DFT results

At the r2SCAN ΔSCF on r2SCAN+rVV10 geometries level, a C atom (in a molecule with no bond to the surface; bonded to 3 H and C; one of 4 alike) of intact adsorbed SiH2(NEt2)2 on SiO<sub>2</sub> (amorphous, 4.1 surface OH per nm²) (adsorbate coverage of 0.69 per nm²) (remark: not checked against measurements; one small patch, and a learned potential made the glass; the surface is metastable, as it has a lower form) shows a core-level C 1s binding-energy shift (relative to C bonded to 3 H and C in gaseous SiH2(NEt2)2) of -0.09 eV, an initial-state part of the C 1s shift (relative to C bonded to 3 H and C in gaseous SiH2(NEt2)2) of 0.44 eV and a final-state (screening) part of the C 1s shift (relative to C bonded to 3 H and C in gaseous SiH2(NEt2)2) of -0.53 eV.